[r2SCAN] orthorhombic La3Pt4Sn4 in Immm, No. 71, Sn-119 Mossbauer data: δ(Sn) relative to CaSnO3 or SnO2 = 1.77 mm/s, quadrupole splitting ΔEQ of Sn = -0.73 mm/s, principal EFG component Vzz at the Sn site = 8.69 ×10²¹ V/m², asymmetry parameter η of the Sn EFG tensor = 0.33
[r2SCAN] orthorhombic Ca2BiZnO5 in Cmc21, No. 36: modulus of the zinc nuclear quadrupole coupling e²Qq/h = 9.39 MHz, frequency of the uppermost Zn NQR line = 2.65 MHz
[r2SCAN] monoclinic Hf3Pd2Zn4 in C2/m, No. 12: C_abs/V of a small sphere in water (400–700 nm) = 14 μm²/μm³, C_abs/V of a small sphere in water (700–1350 nm) = 4.9 μm²/μm³
[r2SCAN+rVV10] rhombohedral MgHgSeS in R3m, No. 160: linear pressure coefficient of Eg = 36.9 meV/GPa, calculated V(dE_g/dV) = -2.03 eV, calculated rate of change of the minimum vertical gap with the natural logarithm of volume = -2.03 eV, hydrostatic bulk modulus = 55.1 GPa
[r2SCAN+rVV10] tetragonal C6H10AuCl in P41, No. 76: energy separation ΔE to the next valence band = 0.25 eV
[r2SCAN+rVV10] BaPdBiSb in Cmcm: imaginary part of the interband dielectric function at 3 eV = 9.0, imaginary part of the interband dielectric function at 5 eV = 7.3
[r2SCAN] monoclinic Ti8V2Co in C2/m, No. 12: Ti 3d partial density of states at the Fermi level per eV per Ti atom = 0.71, V 3d partial density of states at the Fermi level per eV per V atom = 0.50, Co 3d partial density of states at the Fermi level per eV per Co atom = 0.28
[r2SCAN] PaCoGeH in P-6m2: imaginary part of the interband dielectric function at 3 eV = 14, imaginary part of the interband dielectric function at 5 eV = 11
[r2SCAN+U] trigonal Sr3Mn2IrO9 in P-3m1, No. 164: m(Mn) = 3.31 μB, m(Ir) = -0.96 μB
[r2SCAN] cubic Mg3CdS4 in P-43m, No. 215: elastic constant C11 = 74.4 GPa, elastic constant C12 = 52.5 GPa, elastic constant C44 = 30.0 GPa
[r2SCAN] rhombohedral KLi6IrO6 in R-3m, No. 166: linear pressure coefficient of Eg = -7.3 meV/GPa, calculated V(dE_g/dV) = 0.73 eV, calculated rate of change of the minimum vertical gap with the natural logarithm of volume = 0.73 eV, fractional change in magnetic moment per fractional change in volume = 0.08, hydrostatic bulk modulus = 101 GPa
[r2SCAN] hexagonal ScGaO3 in P63cm, No. 185: G = 92.1 GPa, elastic modulus = 239 GPa, lateral contraction ratio ν = 0.30, calculated density = 4.97 g cm⁻³, hydrostatic bulk modulus = 198 GPa, universal anisotropy index A^U = 0.25
[r2SCAN] orthorhombic Y2PdAg3 in Pmm2, No. 25: C_abs/V of a small sphere in water (400–700 nm) = 31 μm²/μm³, C_abs/V of a small sphere in water (700–1350 nm) = 4.2 μm²/μm³
[r2SCAN] orthorhombic Sr2GaSbS5 in Cmc21, No. 36: calculated direct gap Eg,dir with spin-orbit coupling included = 1.84 eV
[r2SCAN] Na2AgAsO4 in Pmn21: principal EFG component Vzz at the Na site = 0.40 ×10²¹ V/m², asymmetry parameter η of the Na EFG tensor = 0.96, modulus of the sodium nuclear quadrupole coupling e²Qq/h = 0.997 MHz, frequency of the uppermost Na NQR line = 0.570 MHz, principal EFG component Vzz at the Ag site = -4.82 ×10²¹ V/m², asymmetry parameter η of the Ag EFG tensor = 0.99
[r2SCAN] tetragonal Sr2ZrPd3Sb4 in P-4m2, No. 115: elastic constant C11 = 107 GPa, elastic constant C12 = 56.3 GPa, elastic constant C13 = 66.8 GPa, elastic constant C33 = 116 GPa, elastic constant C44 = 24.5 GPa, elastic constant C66 = 25.3 GPa